When the surface reaction cyclo[C(CHCH2)CCHCHCH]* → cyclo[C(CHCH2)CCCHCH]* + H* over the Al-terminated (100) plane of NiAl is calculated with optB88-vdW//rev-vdW-DF2 (remark: not checked against measurements), the reaction energy relative to isolated adsorbed species, without coadsorbate interactions is -0.07 eV. When the reaction CH2* → CH* + H* (decomposition of an adsorbed fragment; the group's H moves to a surface Si atom that is two bonds from its site) bridging the two atoms of one dimer (Si and Si) on otherwise clean pseudomorphic Si0.5Ge0.5(001)-2×1 on Si (−2.0% in-plane strain) (surface cell area 2.36 nm²) is calculated with RPBE//r²SCAN+rVV10 (remark: not checked against measurements; one random arrangement of the alloy), the net energy change on reaction, ΔE is 0.57 eV and the E_rxn to the product, at the best site located is 0.54 eV. When the elementary step CN* -> C* + N* on the Ir(100) surface is calculated with RPBE//rev-vdW-DF2 (remark: not checked against measurements), the reaction energy relative to isolated adsorbed species, without coadsorbate interactions is -0.01 eV. When cyclo[CH2CH2CH2CH2CH2CH2CHCH]* + * → cyclo[CH2CH2CH2CHCH2CH2CHCH]* + H* over Pt(111) is calculated with RPBE//rev-vdW-DF2 (remark: not checked against measurements), the reaction energy relative to isolated adsorbed species, without coadsorbate interactions is 0.73 eV. When the reaction Hf(HN(CH3)2)Cp(NH)* → HfCp(NH)* + HN(CH3)2* on Hf/N-terminated HfN(100) is calculated with r²SCAN+rVV10//rev-vdW-DF2 (remark: this method puts whole depositions too far uphill), the reaction energy relative to isolated adsorbed species, without coadsorbate interactions is -0.81 eV. We ran PBE0-D3(BJ) on r²SCAN+rVV10 geometries on the reaction Se-Se + HBr → Se-Br + H-Se of one molecule with one Se-Se bond in amorphous GeSe2 (at one 2.34 Å bond picked as typical, with the attacked Se bonded to 1 Se and 1 Ge, and the leaving Se to 1 Se and 1 Ge at an angle of 102° to the bond) (remark: the same calculation in r2SCAN+rVV10 missed its lab check on reaction energies; a learned potential made the glass; the attacked bond doesn't fully break) and found that its product-state energy with the free molecule plus empty glass as the zero of energy (negative = more stable) is 0.32 eV. When the reaction Al (second layer) + Ge (top layer) → Al (top layer) + Ge (second layer) (direct exchange between the top two layers; the two bonded atoms swap places directly, with no adatom or vacancy to help) on clean Ge-terminated Si(001)-(2×1) (surface cell area 2.36 nm²) is calculated with HSE06-D3(BJ)//r²SCAN+rVV10 (remark: not checked against measurements; the reference surface relaxed to a lower form), the E_rxn to the product, at the best site located is -0.41 eV. When the reaction Rh(CH2CHCHCH2)(Cp)* + O* → Rh(CH2CHCHCH2)* + cyclo[CH(O)CHCHCHCH]* on Rh(100) is calculated with optB88-vdW//rev-vdW-DF2 (remark: this method puts whole depositions too far uphill; an adsorbate's ring lies on the surface, and has nearly left its metal), the reaction energy relative to isolated adsorbed species, without coadsorbate interactions is -0.10 eV. We ran r²SCAN+rVV10 on the reaction Al-O + H2O → Al-OH + H-O of one molecule with one Al-O bond in amorphous LaAlO3 network (at one 1.76 Å bond picked for a low transition state and for a low product, with the attacked Al bonded to 4 O, and the leaving O to 2 Al and 1 La at angles of 95° and 121° to the bond) (remark: this method missed its lab check on reaction energies; a learned potential made the glass; other bonds change too; the search is unsure in glasses with a metal; the attacked bond doesn't fully break; the energy may include a settling of the glass) and found that its product-state energy with the free molecule plus empty glass as the zero of energy (negative = more stable) is -1.64 eV. When the reaction Al(iPr-amd)(CH3)* → Al(iPr-amd)* + CH3* on Co(0001) (iPr-amd: N,N'-diisopropylacetamidinate) is calculated with optB88-vdW//rev-vdW-DF2 (remark: this method puts whole depositions too far uphill), the reaction energy relative to isolated adsorbed species, without coadsorbate interactions is -0.24 eV. When Al(N(CH3)2)2* + ZrBr4* → Al(N(CH3)2)2Br* + ZrBr3* at the Al-terminated D0_23-type ZrAl3(110) surface is calculated with rev-vdW-DF2 (remark: this method puts whole depositions too far uphill), the reaction energy relative to isolated adsorbed species, without coadsorbate interactions is 0.32 eV. When the etch step (*C)3Si• + Cl2(g) → (*C)3SiCl + Cl(g) (the dangling bond taking Cl from Cl2) on (0001)-oriented 4H-SiC in which every outermost silicon atom carries one hydrogen atom (0.98 nm² supercell) is calculated with r²SCAN+rVV10 (remark: not checked against measurements; on the hexagonally stacked one of this polytype's two terraces; without the halogen atom's spin-orbit coupling), the reaction energy ΔEr (free reactants → free products) is -2.28 eV and the energy change on forming the adsorbed products from the separated reactants is -2.55 eV. We ran optB88-vdW//rev-vdW-DF2 on the dissociation of adsorbed HCOOH into adsorbed COOH and H on I-precovered Mo(321) (5.4 I atoms per nm²) (1.11 nm² surface supercell) (remark: not checked against measurements; the layer rearranges into a higher form than its reference, and a lower one may exist) and found that its reaction energy relative to isolated adsorbed species, without coadsorbate interactions is -0.54 eV. We ran rev-vdW-DF2//r²SCAN+rVV10 on the etch step (*Ge)(*Si)(*SiF)SiF + F(g) → (*Ge)(*SiF)SiF2 + *Si• (F• breaking the Si-Si back bond; Ge in place of one of the site's Si neighbours) on Si(100)(2×1) with two F atoms per dimer (one on each Si) (1.18 nm² supercell) (remark: not checked against measurements) and found that its energy change on forming the product from the separated reactants is -3.86 eV. We ran rev-vdW-DF2//r²SCAN+rVV10 on the reaction GeH3SiH3(g) + H* → GeH3* + SiH4(g) (exchange with a surface group; the two bonds swap partners) at a surface Sn atom next to Ge on H-covered Ge(001)-2×1 (2.56 nm² cell) (remark: not checked against measurements; the path's product lies well above the lowest) and found that its net reaction energy including product desorption, from separated reactants to separated products is 0.39 eV, its pre-desorption reaction energy, from separated reactants to adsorbed products is 0.25 eV and its energy cost of desorbing the gaseous product from the surface is 0.14 eV. When the reaction La-O + H2S → La-SH + H-O of one molecule with one La-O bond in amorphous La2Si2O7 network (site: one bond selected for low TS energy, length: 2.41 Å, attacked La neighbours: 7 O, leaving O neighbours: 1 Si + 2 La, angles to the bond at O: 97°, 121°) is calculated with r²SCAN on r²SCAN+rVV10 geometries (remark: the same calculation in r2SCAN+rVV10 missed its lab check on reaction energies; a learned potential made the glass; other bonds change too; the search is unsure in glasses with a metal; the attacked bond doesn't fully break), the product-state energy with the free molecule plus empty glass as the zero of energy (negative = more stable) is -0.33 eV.